First-principles data

Crystal  Space group  Method  Atomic volume [Å^3/atom]
rhombohedral Cs3MoO3  R-3  r2SCAN  25.9
triclinic AlBr4NbSe4  P-1  r²SCAN+D4  29.4